| formula | space group | case | theory | remark | result |
|---|---|---|---|---|---|
| amorphous indium gallium zinc oxide with an atomic ratio of In:Ga:Zn = 1:3:2 | - | Ga atom (bonded to 4 O at 1.83 to 1.86 Å), defect-free, melt-quenched sample 8 | HSE06 on r2SCAN geometries | such values missed their lab check; a learned potential made the glass | ⁷¹Ga NMR quadrupolar coupling parameter C_Q 11.1 MHz |
| cubic NiSi<sub>2</sub> | Fm-3m, No. 225 | Mo in solid solution, Δμ<sub>i</sub> ≤ 0 and vacancy E<sub>f</sub> ≥ 0 as the only bounds on the rich limits, no limits from other compounds | r²SCAN | this method missed its lab check; this route is in doubt | equilibrium activation energy Q for diffusion via Ni vacancies in the Ni-rich limit, measured from its lowest-energy site 5.64 eV; activation energy for Ni-vacancy-mediated diffusion at equilibrium under Si-rich conditions, referenced to the most stable site 4.97 eV |
| OH/NH-terminated β-Si<sub>3</sub>N<sub>4</sub>(0001) (6.0 OH/nm², 6.0 NH/nm²) | - | etch step (*N)2Si(OH)2 + H2O(g) → (*N)Si(OH)3 + *NH (H2O breaking the Si-N back bond; once the site has reacted with 1 H2O; the site also has a dative bond to *NH2), simulation cell of 1.50 nm² | HSE06-D3(BJ)//r2SCAN+rVV10 with a ωB97M-V cluster correction | not checked against measurements; the surface is metastable, as it has a lower form | pre-reaction adsorption energy (negative = favorable) -0.71 eV |
| amorphous indium gallium zinc oxide with an atomic ratio of In:Ga:Zn = 4:2:3 | - | O atom (bonded to 4 In; 3.74 Å from the defect) at an O vacancy with one H 3.4 Å away (charge -1; as H on metal; the missing O was bonded to 1 In, 1 Ga and 2 Zn; the metals nearest to the vacant site are In at 1.4 Å, In at 2.1 Å, In at 2.1 Å, Zn at 3.0 Å and Ga at 3.4 Å) | r²SCAN | not checked against measurements; a learned potential made the glass; metals trap two of the electrons, and in HSE06 such forms are almost never as stable as charge +1; without the cell's charged background, about 0.2 eV higher per unit of positive charge; with the core hole its sign may differ | O 1s XPS binding energy shift (initial-state approximation) referenced to the mean of all O sites in the defect-free film 0.48 eV; O 1s BE shift (initial state only, same atom, defective minus pristine) -0.12 eV |